{"compound": "non-crystalline Ga-Zn oxide of metal composition Ga:Zn = 1:2", "system": "O atom (bonded to 1 Ga and 3 Zn; 2.89 Å from the defect) at an O vacancy holding two H (charge +2; as one H on metal and a hydroxyl; the missing O was bonded to 4 Zn; nearest metals Zn at 1.8 Å, Zn at 1.9 Å, Zn at 2.1 Å, Zn at 2.4 Å and Zn at 3.4 Å)", "method": "r2SCAN meta-GGA", "remark": "not checked against measurements; a learned potential made the glass; without the cell's charged background, about 0.2 eV higher per unit of positive charge; with the core hole its sign may differ", "initial-state ΔBE(O 1s) vs. the O mean in the defect-free film [eV]": 0.20, "initial-state O 1s core-level binding energy shift relative to the same atom in the defect-free structure [eV]": -0.25}
{"compound": "amorphous In2O3", "system": "O atom (bonded to 4 In; 2.85 Å from the defect) at interstitial H (charge -1; as H on metal; nearest metals In at 2.1 Å, In at 2.2 Å, In at 2.4 Å, In at 2.5 Å and In at 3.2 Å)", "method": "r2SCAN meta-GGA", "remark": "not checked against measurements; a learned potential made the glass; usually not the lowest form at this charge; includes a lasting rearrangement of the glass; without the cell's charged background, about 0.2 eV higher per unit of positive charge; with the core hole its sign may differ", "initial-state ΔBE(O 1s) vs. the O mean in the defect-free film [eV]": -0.18, "initial-state O 1s core-level binding energy shift relative to the same atom in the defect-free structure [eV]": 0.09}
{"compound": "amorphous In-Ga-Zn oxide (In:Ga:Zn = 5:1:6)", "system": "O atom (bonded to 1 In and 3 Zn; 2.25 Å from the defect) at an O vacancy holding one H (charge -1; as H on metal; the missing O was bonded to 4 In; nearest metals In at 1.5 Å, In at 2.1 Å, In at 2.2 Å, In at 2.5 Å and Zn at 3.7 Å)", "method": "r2SCAN meta-GGA", "remark": "not checked against measurements; a learned potential made the glass; it may ionize in a larger cell; metals trap two of the electrons, and in HSE06 such forms are almost never as stable as charge +1; without the cell's charged background, about 0.2 eV higher per unit of positive charge; with the core hole its sign may differ", "initial-state ΔBE(O 1s) vs. the O mean in the defect-free film [eV]": 0.23, "initial-state O 1s core-level binding energy shift relative to the same atom in the defect-free structure [eV]": -0.19}
{"compound": "amorphous In-Ga-Zn oxide (In:Ga:Zn = 2:1:3)", "system": "O atom (bonded to 2 In and 2 Zn; 3.07 Å from the defect) at an O vacancy with one H 3.7 Å away (charge +1; as H on metal; the missing O was bonded to 3 In and 2 Zn; the metals nearest to the vacant site are Zn at 2.2 Å, In at 2.2 Å, In at 2.3 Å, In at 2.5 Å and Zn at 2.5 Å)", "method": "r2SCAN meta-GGA", "remark": "not checked against measurements; a learned potential made the glass; without the cell's charged background, about 0.2 eV higher per unit of positive charge; with the core hole its sign may differ", "initial-state ΔBE(O 1s) vs. the O mean in the defect-free film [eV]": 0.35, "initial-state O 1s core-level binding energy shift relative to the same atom in the defect-free structure [eV]": 0.19}
{"compound": "amorphous Ga2O3", "system": "O atom (bonded to 3 Ga; 3.09 Å from the defect) (the lower in shift of 2 such) at interstitial H (charge -1; as a hydroxyl; nearest metals Ga at 2.4 Å, Ga at 2.5 Å, Ga at 2.7 Å, Ga at 2.9 Å and Ga at 3.2 Å)", "method": "r2SCAN meta-GGA", "remark": "not checked against measurements; a learned potential made the glass; metals trap two of the electrons; includes a lasting rearrangement of the glass; without the cell's charged background, about 0.2 eV higher per unit of positive charge; with the core hole its sign may differ", "initial-state ΔBE(O 1s) vs. the O mean in the defect-free film [eV]": -0.63, "initial-state O 1s core-level binding energy shift relative to the same atom in the defect-free structure [eV]": -0.24}
{"compound": "amorphous multicomponent oxide with In, Ga and Zn cations in a mole ratio of 1:4:1", "system": "O atom (bonded to 2 In, 1 Ga and 1 Zn; 2.72 Å from the defect) at interstitial H (charge -1; as H on metal; nearest metals In at 1.9 Å, In at 2.1 Å, Ga at 2.8 Å, In at 3.0 Å and Ga at 3.0 Å)", "method": "r2SCAN meta-GGA", "remark": "not checked against measurements; a learned potential made the glass; usually not the lowest form at this charge; without the cell's charged background, about 0.2 eV higher per unit of positive charge; with the core hole its sign may differ", "initial-state ΔBE(O 1s) vs. the O mean in the defect-free film [eV]": 0.56, "initial-state O 1s core-level binding energy shift relative to the same atom in the defect-free structure [eV]": 0.26}
{"compound": "non-crystalline In-Ga oxide of metal composition In:Ga = 1:5", "system": "O atom (bonded to 3 Ga; 3.52 Å from the defect) at interstitial H (charge -1; as a hydroxyl; nearest metals Ga at 2.2 Å, Ga at 2.3 Å, In at 2.7 Å, Ga at 3.3 Å and Ga at 3.6 Å)", "method": "r2SCAN meta-GGA", "remark": "not checked against measurements; a learned potential made the glass; the structure isn't a minimum in HSE06; it may ionize in a larger cell; metals trap two of the electrons, and in HSE06 such forms are almost never as stable as charge +1; without the cell's charged background, about 0.2 eV higher per unit of positive charge; with the core hole its sign may differ", "initial-state ΔBE(O 1s) vs. the O mean in the defect-free film [eV]": -0.26, "initial-state O 1s core-level binding energy shift relative to the same atom in the defect-free structure [eV]": -0.03}
{"compound": "non-crystalline In-Ga oxide of metal composition In:Ga = 3:1", "system": "O atom (bonded to 1 In and 2 Ga; 3.26 Å from the defect) at interstitial H (charge -1; as a hydroxyl; nearest metals In at 2.5 Å, In at 2.5 Å, In at 2.6 Å, In at 2.8 Å and In at 3.2 Å)", "method": "r2SCAN meta-GGA", "remark": "not checked against measurements; a learned potential made the glass; metals trap two of the electrons, and in HSE06 such forms are almost never as stable as charge +1; includes a lasting rearrangement of the glass; without the cell's charged background, about 0.2 eV higher per unit of positive charge; with the core hole its sign may differ", "initial-state ΔBE(O 1s) vs. the O mean in the defect-free film [eV]": -0.20, "initial-state O 1s core-level binding energy shift relative to the same atom in the defect-free structure [eV]": 0.17}
{"compound": "amorphous In-Ga oxide (In:Ga = 1:2)", "system": "O atom (bonded to 1 In and 2 Ga; 3.61 Å from the defect) (the lower in shift of 2 such) at an O vacancy with one H 2.7 Å away (charge -1; as H on metal; the missing O was bonded to 1 In and 2 Ga; the metals nearest to the vacant site are Ga at 0.8 Å, In at 2.3 Å, Ga at 2.8 Å, Ga at 3.2 Å and Ga at 3.5 Å)", "method": "r2SCAN meta-GGA", "remark": "not checked against measurements; a learned potential made the glass; metals trap two of the electrons, and in HSE06 such forms are almost never as stable as charge +1; without the cell's charged background, about 0.2 eV higher per unit of positive charge; with the core hole its sign may differ", "initial-state ΔBE(O 1s) vs. the O mean in the defect-free film [eV]": -0.39, "initial-state O 1s core-level binding energy shift relative to the same atom in the defect-free structure [eV]": 0.10}
{"compound": "non-crystalline In-Ga oxide of metal composition In:Ga = 1:1", "system": "O atom (bonded to 2 In and 1 Ga; 2.89 Å from the defect) at an O vacancy with one H 2.1 Å away (charge -1; as H on metal; the missing O was bonded to 3 Ga; the metals nearest to the vacant site are Ga at 1.7 Å, In at 1.7 Å, Ga at 2.7 Å, Ga at 3.3 Å and Ga at 3.4 Å)", "method": "r2SCAN meta-GGA", "remark": "not checked against measurements; a learned potential made the glass; metals trap two of the electrons, and in HSE06 such forms are almost never as stable as charge +1; includes a lasting rearrangement of the glass; without the cell's charged background, about 0.2 eV higher per unit of positive charge; with the core hole its sign may differ", "initial-state ΔBE(O 1s) vs. the O mean in the defect-free film [eV]": -0.24, "initial-state O 1s core-level binding energy shift relative to the same atom in the defect-free structure [eV]": -0.17}
{"compound": "amorphous In-Ga-Zn oxide (In:Ga:Zn = 1:3:6)", "system": "O atom (bonded to 1 Ga and 3 Zn; 3.18 Å from the defect) at interstitial H (charge -1; as a hydroxyl; nearest metals Zn at 2.6 Å, Zn at 2.6 Å, Zn at 2.6 Å, Ga at 2.7 Å and Zn at 2.7 Å)", "method": "r2SCAN meta-GGA", "remark": "not checked against measurements; a learned potential made the glass; metals trap two of the electrons, and in HSE06 such forms are almost never as stable as charge +1; includes a lasting rearrangement of the glass; without the cell's charged background, about 0.2 eV higher per unit of positive charge; with the core hole its sign may differ", "initial-state ΔBE(O 1s) vs. the O mean in the defect-free film [eV]": 0.30, "initial-state O 1s core-level binding energy shift relative to the same atom in the defect-free structure [eV]": -0.05}
{"compound": "non-crystalline Ga-Zn oxide of metal composition Ga:Zn = 1:5", "system": "O atom (bonded to 4 Zn; 3.39 Å from the defect) at an O vacancy (charge +2; the missing O was bonded to 1 Ga and 3 Zn; nearest metals Zn at 1.8 Å, Zn at 2.1 Å, Zn at 2.3 Å, Ga at 2.5 Å and Zn at 3.2 Å)", "method": "r2SCAN meta-GGA", "remark": "not checked against measurements; a learned potential made the glass; without the cell's charged background, about 0.2 eV higher per unit of positive charge; with the core hole its sign may differ", "initial-state ΔBE(O 1s) vs. the O mean in the defect-free film [eV]": 0.14, "initial-state O 1s core-level binding energy shift relative to the same atom in the defect-free structure [eV]": -0.05}
{"compound": "non-crystalline In-Zn oxide of metal composition In:Zn = 1:5", "system": "O atom (bonded to 4 Zn; 3.83 Å from the defect) at interstitial H (charge +1; as a hydroxyl; nearest metals Zn at 2.2 Å, Zn at 2.4 Å, Zn at 2.4 Å, Zn at 2.7 Å and In at 2.7 Å)", "method": "r2SCAN meta-GGA", "remark": "not checked against measurements; a learned potential made the glass; includes a lasting rearrangement of the glass; without the cell's charged background, about 0.2 eV higher per unit of positive charge; with the core hole its sign may differ", "initial-state ΔBE(O 1s) vs. the O mean in the defect-free film [eV]": -0.09, "initial-state O 1s core-level binding energy shift relative to the same atom in the defect-free structure [eV]": 0.16}
{"compound": "non-crystalline In-Zn oxide of metal composition In:Zn = 1:3", "system": "O atom (bonded to 2 In and 2 Zn; to 3 In and 2 Zn without the defect; 2.79 Å from the defect) at an O vacancy with one H 3.4 Å away (charge -1; as H on metal; the missing O was bonded to 3 In and 1 Zn; the metals nearest to the vacant site are In at 1.7 Å, Zn at 2.0 Å, Zn at 2.2 Å, Zn at 2.7 Å and Zn at 3.0 Å)", "method": "r2SCAN meta-GGA", "remark": "not checked against measurements; a learned potential made the glass; it may ionize in a larger cell; metals trap two of the electrons, and in HSE06 such forms are almost never as stable as charge +1; without the cell's charged background, about 0.2 eV higher per unit of positive charge; with the core hole its sign may differ", "initial-state ΔBE(O 1s) vs. the O mean in the defect-free film [eV]": 0.04, "initial-state O 1s core-level binding energy shift relative to the same atom in the defect-free structure [eV]": 0.10}
{"compound": "amorphous multicomponent oxide with In, Ga and Zn cations in a mole ratio of 1:1:2", "system": "O atom (bonded to 1 In, 1 Ga and 2 Zn; 3.17 Å from the defect) at an O vacancy holding one H (charge -1; as H on metal; the missing O was bonded to 2 In and 2 Zn; nearest metals Zn at 1.9 Å, In at 2.1 Å, Zn at 2.7 Å, In at 3.0 Å and Ga at 3.2 Å)", "method": "r2SCAN meta-GGA", "remark": "not checked against measurements; a learned potential made the glass; metals trap two of the electrons, and in HSE06 such forms are almost never as stable as charge +1; without the cell's charged background, about 0.2 eV higher per unit of positive charge; with the core hole its sign may differ", "initial-state ΔBE(O 1s) vs. the O mean in the defect-free film [eV]": 0.23, "initial-state O 1s core-level binding energy shift relative to the same atom in the defect-free structure [eV]": -0.24}
{"compound": "amorphous multicomponent oxide with In, Ga and Zn cations in a mole ratio of 3:1:1", "system": "O atom (bonded to 2 In and 1 Ga; 3.91 Å from the defect) at an O vacancy with one H 3.9 Å away (charge -1; as H on metal; the missing O was bonded to 2 In and 1 Zn; the metals nearest to the vacant site are Ga at 1.1 Å, Zn at 1.8 Å, Zn at 2.0 Å, In at 3.3 Å and Zn at 3.4 Å)", "method": "r2SCAN meta-GGA", "remark": "not checked against measurements; a learned potential made the glass; it may ionize in a larger cell; metals trap two of the electrons, and in HSE06 such forms are almost never as stable as charge +1; without the cell's charged background, about 0.2 eV higher per unit of positive charge; with the core hole its sign may differ", "initial-state ΔBE(O 1s) vs. the O mean in the defect-free film [eV]": -0.44, "initial-state O 1s core-level binding energy shift relative to the same atom in the defect-free structure [eV]": -0.08}
{"compound": "non-crystalline In-Zn oxide of metal composition In:Zn = 1:2", "system": "O atom (bonded to 2 In and 2 Zn; 2.53 Å from the defect) at interstitial H (charge +1; as a hydroxyl; nearest metals Zn at 2.3 Å, In at 2.5 Å, In at 2.6 Å, In at 2.8 Å and In at 2.9 Å)", "method": "r2SCAN meta-GGA", "remark": "not checked against measurements; a learned potential made the glass; without the cell's charged background, about 0.2 eV higher per unit of positive charge; with the core hole its sign may differ", "initial-state ΔBE(O 1s) vs. the O mean in the defect-free film [eV]": 0.10, "initial-state O 1s core-level binding energy shift relative to the same atom in the defect-free structure [eV]": 0.15}
{"compound": "amorphous multicomponent oxide with In, Ga and Zn cations in a mole ratio of 3:2:1", "system": "O atom (bonded to 2 In and 1 Zn; 2.95 Å from the defect) at an O vacancy holding one H (charge +1; as H on metal; the missing O was bonded to 3 In; nearest metals In at 2.0 Å, In at 2.5 Å, In at 3.2 Å, In at 3.3 Å and Ga at 3.5 Å)", "method": "r2SCAN meta-GGA", "remark": "not checked against measurements; a learned potential made the glass; without the cell's charged background, about 0.2 eV higher per unit of positive charge; with the core hole its sign may differ", "initial-state ΔBE(O 1s) vs. the O mean in the defect-free film [eV]": 0.07, "initial-state O 1s core-level binding energy shift relative to the same atom in the defect-free structure [eV]": 0.29}
{"compound": "amorphous Ga-Zn oxide (Ga:Zn = 2:1)", "system": "O atom (bonded to 2 Ga and 1 Zn; 3.52 Å from the defect) at an O vacancy (charge +2; the missing O was bonded to 2 Ga and 1 Zn; nearest metals Ga at 2.0 Å, Ga at 2.3 Å, Zn at 2.5 Å, Ga at 3.1 Å and Ga at 3.4 Å)", "method": "r2SCAN meta-GGA", "remark": "not checked against measurements; a learned potential made the glass; includes a lasting rearrangement of the glass; without the cell's charged background, about 0.2 eV higher per unit of positive charge; with the core hole its sign may differ", "initial-state ΔBE(O 1s) vs. the O mean in the defect-free film [eV]": 0.22, "initial-state O 1s core-level binding energy shift relative to the same atom in the defect-free structure [eV]": 0.10}
{"compound": "amorphous multicomponent oxide with In, Ga and Zn cations in a mole ratio of 1:2:1", "system": "O atom (bonded to 2 Ga and 1 Zn; 3.09 Å from the defect) at interstitial H (charge -1; as a hydroxyl; nearest metals Zn at 2.5 Å, Zn at 2.5 Å, Ga at 2.6 Å, Ga at 2.6 Å and Ga at 2.9 Å)", "method": "r2SCAN meta-GGA", "remark": "not checked against measurements; a learned potential made the glass; metals trap two of the electrons, and in HSE06 such forms are almost never as stable as charge +1; includes a lasting rearrangement of the glass; without the cell's charged background, about 0.2 eV higher per unit of positive charge; with the core hole its sign may differ", "initial-state ΔBE(O 1s) vs. the O mean in the defect-free film [eV]": 0.06, "initial-state O 1s core-level binding energy shift relative to the same atom in the defect-free structure [eV]": -0.14}
{"compound": "non-crystalline In-Zn oxide of metal composition In:Zn = 2:1", "system": "O atom (bonded to 3 In and 1 Zn; to 2 In and 2 Zn without the defect; 2.80 Å from the defect) at an O vacancy holding one H (charge -1; as H on metal; the missing O was bonded to 2 In and 2 Zn; nearest metals Zn at 1.8 Å, In at 1.8 Å, Zn at 2.3 Å, In at 2.3 Å and Zn at 3.3 Å)", "method": "r2SCAN meta-GGA", "remark": "not checked against measurements; a learned potential made the glass; the structure isn't a minimum in HSE06; it may ionize in a larger cell; metals trap two of the electrons, and in HSE06 such forms are almost never as stable as charge +1; without the cell's charged background, about 0.2 eV higher per unit of positive charge; with the core hole its sign may differ", "initial-state ΔBE(O 1s) vs. the O mean in the defect-free film [eV]": -0.25, "initial-state O 1s core-level binding energy shift relative to the same atom in the defect-free structure [eV]": 0.10}
{"compound": "non-crystalline Ga-Zn oxide of metal composition Ga:Zn = 5:1", "system": "O atom (bonded to 2 Ga and 1 Zn; 2.61 Å from the defect) at interstitial H (charge -1; as H on metal; nearest metals Ga at 1.5 Å, Ga at 2.4 Å, Ga at 2.6 Å, Ga at 3.0 Å and Ga at 3.1 Å)", "method": "r2SCAN meta-GGA", "remark": "not checked against measurements; a learned potential made the glass; usually not the lowest form at this charge; without the cell's charged background, about 0.2 eV higher per unit of positive charge; with the core hole its sign may differ", "initial-state ΔBE(O 1s) vs. the O mean in the defect-free film [eV]": -0.54, "initial-state O 1s core-level binding energy shift relative to the same atom in the defect-free structure [eV]": -0.29}
{"compound": "amorphous multicomponent oxide with In, Ga and Zn cations in a mole ratio of 5:1:3", "system": "O atom (bonded to 4 In; to 3 In without the defect; 3.80 Å from the defect) at interstitial H (charge -1; as a hydroxyl; nearest metals In at 2.5 Å, In at 2.5 Å, Zn at 2.5 Å, In at 2.6 Å and In at 2.7 Å)", "method": "r2SCAN meta-GGA", "remark": "not checked against measurements; a learned potential made the glass; it may ionize in a larger cell; metals trap two of the electrons, and in HSE06 such forms are almost never as stable as charge +1; includes a lasting rearrangement of the glass; without the cell's charged background, about 0.2 eV higher per unit of positive charge; with the core hole its sign may differ", "initial-state ΔBE(O 1s) vs. the O mean in the defect-free film [eV]": -0.21, "initial-state O 1s core-level binding energy shift relative to the same atom in the defect-free structure [eV]": 0.12}
{"compound": "amorphous InGaZnO4", "system": "O atom (neighbours Zn at 2.03 Å (which has 4 O), Zn at 2.14 Å (4 O), In at 2.16 Å (5 O), In at 2.18 Å (6 O); 2.6 Å from the defect) at an O vacancy holding one H (charge -1; as H on metal; the missing O was bonded to 3 In and 1 Zn; nearest metals In at 2.1 Å, In at 2.1 Å, In at 2.4 Å, Zn at 2.4 Å and Zn at 3.0 Å)", "method": "r2SCAN meta-GGA", "remark": "not checked against measurements; a learned potential made the glass; it may ionize in a larger cell; metals trap two of the electrons, and in HSE06 such forms are almost never as stable as charge +1; without the cell's charged background, about 0.2 eV higher per unit of positive charge; with the core hole its sign may differ", "initial-state ΔBE(O 1s) vs. the O mean in the defect-free film [eV]": -0.48, "initial-state O 1s core-level binding energy shift relative to the same atom in the defect-free structure [eV]": -0.40}
{"compound": "non-crystalline In-Ga oxide of metal composition In:Ga = 2:1", "system": "O atom (bonded to 1 In and 2 Ga; 2.75 Å from the defect) at interstitial H (charge +1; as a hydroxyl; nearest metals In at 2.4 Å, In at 2.4 Å, In at 3.0 Å, Ga at 3.1 Å and Ga at 3.1 Å)", "method": "r2SCAN meta-GGA", "remark": "not checked against measurements; a learned potential made the glass; without the cell's charged background, about 0.2 eV higher per unit of positive charge; with the core hole its sign may differ", "initial-state ΔBE(O 1s) vs. the O mean in the defect-free film [eV]": 0.02, "initial-state O 1s core-level binding energy shift relative to the same atom in the defect-free structure [eV]": -0.31}
{"compound": "amorphous In-Ga-Zn oxide (In:Ga:Zn = 2:1:1)", "system": "O atom (bonded to 3 In and 1 Ga; 2.62 Å from the defect) at an O vacancy (charge 0; the missing O was bonded to 1 In, 2 Ga and 1 Zn; nearest metals Ga at 1.6 Å, Ga at 1.6 Å, In at 2.2 Å, Zn at 2.4 Å and In at 3.7 Å)", "method": "r2SCAN meta-GGA", "remark": "not checked against measurements; a learned potential made the glass; with the core hole its sign may differ", "initial-state ΔBE(O 1s) vs. the O mean in the defect-free film [eV]": 1.23, "initial-state O 1s core-level binding energy shift relative to the same atom in the defect-free structure [eV]": 0.14}
{"compound": "amorphous Ga-Zn oxide (Ga:Zn = 1:1)", "system": "O atom (bonded to 2 Ga and 1 Zn; 2.96 Å from the defect) at an O vacancy with one H 2.2 Å away (charge -1; as H on metal; the missing O was bonded to 1 Ga and 3 Zn; the metals nearest to the vacant site are Ga at 1.5 Å, Zn at 1.7 Å, Zn at 1.8 Å, Zn at 2.0 Å and Ga at 3.3 Å)", "method": "r2SCAN meta-GGA", "remark": "not checked against measurements; a learned potential made the glass; metals trap two of the electrons; without the cell's charged background, about 0.2 eV higher per unit of positive charge; with the core hole its sign may differ", "initial-state ΔBE(O 1s) vs. the O mean in the defect-free film [eV]": -0.13, "initial-state O 1s core-level binding energy shift relative to the same atom in the defect-free structure [eV]": 0.14}
{"compound": "amorphous multicomponent oxide with In, Ga and Zn cations in a mole ratio of 2:3:1", "system": "O atom (bonded to 2 In and 1 Zn; 2.89 Å from the defect) at interstitial H (charge -1; as H on metal; nearest metals Zn at 1.6 Å, Ga at 1.7 Å, Ga at 3.2 Å, Ga at 3.5 Å and Zn at 3.6 Å)", "method": "r2SCAN meta-GGA", "remark": "not checked against measurements; a learned potential made the glass; usually not the lowest form at this charge; without the cell's charged background, about 0.2 eV higher per unit of positive charge; with the core hole its sign may differ", "initial-state ΔBE(O 1s) vs. the O mean in the defect-free film [eV]": -0.40, "initial-state O 1s core-level binding energy shift relative to the same atom in the defect-free structure [eV]": 0.03}
{"compound": "amorphous multicomponent oxide with In, Ga and Zn cations in a mole ratio of 1:1:4", "system": "O atom (bonded to 4 Zn; 2.62 Å from the defect) at an O vacancy holding one H (charge -1; as H on metal; the missing O was bonded to 1 In and 2 Zn; nearest metals Zn at 1.6 Å, Zn at 1.8 Å, In at 1.8 Å, Zn at 2.8 Å and In at 2.9 Å)", "method": "r2SCAN meta-GGA", "remark": "not checked against measurements; a learned potential made the glass; metals trap two of the electrons, and in HSE06 such forms are almost never as stable as charge +1; without the cell's charged background, about 0.2 eV higher per unit of positive charge; with the core hole its sign may differ", "initial-state ΔBE(O 1s) vs. the O mean in the defect-free film [eV]": -0.57, "initial-state O 1s core-level binding energy shift relative to the same atom in the defect-free structure [eV]": -0.21}
{"compound": "non-crystalline In-Zn oxide of metal composition In:Zn = 5:1", "system": "O atom (neighbours In at 2.08 Å (which has 4 O), In at 2.20 Å (5 O), In at 2.23 Å (5 O), In at 2.23 Å (6 O); 2.69 Å from the defect) at an O vacancy holding one H (charge +1; as H on metal; the missing O was bonded to 2 In and 2 Zn; nearest metals Zn at 1.9 Å, In at 2.2 Å, In at 2.3 Å, Zn at 2.7 Å and In at 3.8 Å)", "method": "r2SCAN meta-GGA", "remark": "not checked against measurements; a learned potential made the glass; without the cell's charged background, about 0.2 eV higher per unit of positive charge; with the core hole its sign may differ", "initial-state ΔBE(O 1s) vs. the O mean in the defect-free film [eV]": 0.30, "initial-state O 1s core-level binding energy shift relative to the same atom in the defect-free structure [eV]": 0.42}
{"compound": "amorphous multicomponent oxide with In, Ga and Zn cations in a mole ratio of 1:3:2", "system": "O atom (neighbours Ga at 1.92 Å (which has 4 O), Ga at 1.94 Å (4 O), Zn at 2.01 Å (3 O), Zn at 2.07 Å (4 O); 3.51 Å from the defect) at an O vacancy holding one H (charge +1; as H on metal; the missing O was bonded to 1 Ga and 3 Zn; nearest metals Zn at 1.9 Å, Zn at 1.9 Å, Ga at 2.4 Å, Zn at 3.0 Å and Ga at 3.4 Å)", "method": "r2SCAN meta-GGA", "remark": "not checked against measurements; a learned potential made the glass; without the cell's charged background, about 0.2 eV higher per unit of positive charge; with the core hole its sign may differ", "initial-state ΔBE(O 1s) vs. the O mean in the defect-free film [eV]": 0.93, "initial-state O 1s core-level binding energy shift relative to the same atom in the defect-free structure [eV]": 0.89}
{"compound": "amorphous multicomponent oxide with In, Ga and Zn cations in a mole ratio of 3:1:2", "system": "O atom (bonded to 1 Ga and 3 Zn; to 1 Ga and 2 Zn without the defect; 2.88 Å from the defect) at an O vacancy with one H 2.8 Å away (charge -1; as H on metal; the missing O was bonded to 2 In, 1 Ga and 1 Zn; the metals nearest to the vacant site are In at 1.5 Å, In at 2.1 Å, Zn at 2.2 Å, Ga at 2.2 Å and Ga at 3.4 Å)", "method": "r2SCAN meta-GGA", "remark": "not checked against measurements; a learned potential made the glass; metals trap two of the electrons, and in HSE06 such forms are almost never as stable as charge +1; without the cell's charged background, about 0.2 eV higher per unit of positive charge; with the core hole its sign may differ", "initial-state ΔBE(O 1s) vs. the O mean in the defect-free film [eV]": -0.52, "initial-state O 1s core-level binding energy shift relative to the same atom in the defect-free structure [eV]": 0.21}